DFT results

| Compound | System | Method | Nearest N neighbor distance of the Cu solute [angstrom] | Nearest Ti neighbor distance of the Cu solute [angstrom] | net Bader charge of the Cu solute [e] | V_Voronoi of the Cu solute [Å³] |
|---|---|---|---|---|---|---|
| interstitial Cu at the Σ5 (310)[001] symmetric tilt grain boundary in rock-salt TiN | most stable site, one solute atom per 0.57 nm² | r2SCAN | 1.84 | 2.33 | 0.13 | 10.3 |